OH-terminated amorphous Al2O3 (7.2 OH nm⁻²), reaction O-[C8H11O2Si]* + MoO2Cl2 → O-MoOCl2(O[C8H11O2Si])* at a full inhibitor layer of trimethoxy(phenyl)silane (bound by SiPh(OMe)3 + H* → SiC8H11O2* + CH4O; 1.8 per nm²), in-plane cell area 1.11 nm² | optB88-vdW//r²SCAN+rVV10 (remark: not checked against measurements; one patch of a glass that a learned potential made; the slab has a lower form) | ΔE, separated reactants → adsorbed products: -1.10 eV
bare (0001) face of ruthenium, reaction [C6H15O3Si]* + Ru(PhEt)(Et-chd) → [C6H15O3Si]Ru(PhEt)* + Et-chd (Ru(PhEt)(Et-chd) = (1-ethyl-1,4-cyclohexadiene)(ethylbenzene)ruthenium) at a full inhibitor layer of trimethoxy(propyl)silane (bound by Si(nPr)(OMe)3 → SiC6H15O3* + ½ H2; 1.9 per nm²), 1.57 nm² supercell, gas pressure 10 Pa | transition-state theory on rev-vdW-DF2//r²SCAN+rVV10 (remark: not checked against measurements; a spectator ligand has slipped on or left its metal; from a constrained structure, not a true saddle; the products lie above the transition state; with estimated vibrations) | log10 of the site-normalised net rate (s⁻¹) at 150 °C, parallel reactions not considered: -22.2 | log10 of the site-normalised net rate (s⁻¹) at 250 °C, parallel reactions not considered: -18.0 | log10 of the site-normalised net rate (s⁻¹) at 350 °C, parallel reactions not considered: -15.1
amorphous MoO3 with 4.1 OH per nm² (a model of molybdenum's native oxide), reaction C4H9S* + H2 → BuSH + H* at a full inhibitor layer of butanethiol (bound by BuSH + OH* → C4H9S* + H2O; 4.1 per nm²), 1.46 nm² cell, gas at 10 Pa | transition-state theory on HSE06-D3(BJ)//r²SCAN+rVV10 (remark: r2SCAN+rVV10 missed its lab check on layers' densities and losses; a lower path may exist; one patch of a glass that a learned potential made; the loss may only thin the layer) | log10 of the site-normalised net rate (s⁻¹) at 150 °C, parallel reactions not considered: -14.1 | log10 of the site-normalised net rate (s⁻¹) at 250 °C, parallel reactions not considered: -10.9 | log10 of the site-normalised net rate (s⁻¹) at 350 °C, parallel reactions not considered: -8.7 | log10 of the site-normalised net rate (s⁻¹) at 450 °C, parallel reactions not considered: -7.1
bare (110) face of tungsten, trimethylaluminium adsorbed on a full inhibitor layer of aniline (bound by aniline → C6H6N* + ½ H2; 2.7 per nm²), less one molecule per cell,, 1.48 nm² supercell, gas pressure 10 Pa | transition-state theory on optB88-vdW//r²SCAN+rVV10 (remark: not checked against measurements; with estimated vibrations) | log10 of the equilibrium fractional coverage by the intact molecule at 250 °C, ignoring reactions: 0.0
AlN(0001), with NH2 on three in four of the top Al atoms and NH3 on the rest, carrying the product of RuCpEt(CO)2 → Ru(C5H5)Et(CO)* + CO, H2 adsorbed, in-plane cell area 1.00 nm² | r²SCAN+rVV10 (remark: the polar slab has an unscreened field; the precursor's own reaction is doubtful) | nearest-neighbour distance from the molecule's H to surface O: 2.94 Å | net charge of the adsorbed molecule by Bader charge analysis: 0.00 e
non-crystalline Si3N4 with 4.3 surface NH2 and 4.3 surface NH per square nanometer, HfCl4 adsorbed on a full inhibitor layer of (3-aminopropyl)triethoxysilane (bound by APTES → SiC9H22NO3* + H*; 1.7 per nm²), 1.16 nm² supercell, gas pressure 10 Pa | transition-state theory on HSE06-D3(BJ)//r²SCAN+rVV10 (remark: not checked against measurements; one patch of a glass that a learned potential made; the reference layer relaxed to a lower form; the slab has a lower form; with estimated vibrations) | log10 of the equilibrium fractional coverage by the intact molecule at 250 °C, ignoring reactions: 0.0
amorphous-like RuO2 layer on Ru(0001) with 3.8 surface OH per nm² (modelling Ru's native oxide), full inhibitor layer of 3-hexyne (bound by hexyne → C6H10*), grafting density 0.6 molecules/nm², 1.57 nm² simulation cell | r²SCAN+rVV10 (remark: one more molecule would fit; one patch of a glass that a learned potential made) | surface work function: 4.62 eV
hydroxylated wurtzite ZnO(0001), with 5.6 bridging OH per nm², (cyclopentadienyl)tris(dimethylamido)hafnium adsorbed, 1.08 nm² cell, gas at 10 Pa | transition-state theory on rev-vdW-DF2//r²SCAN+rVV10 (remark: not checked against measurements; a lower, reacted state exists; includes a rearrangement of the surface; the adsorbed molecule has a nearly broken bond; the polar slab has an unscreened field) | log10 of the equilibrium fractional coverage by the intact molecule at 250 °C, ignoring reactions: -2.0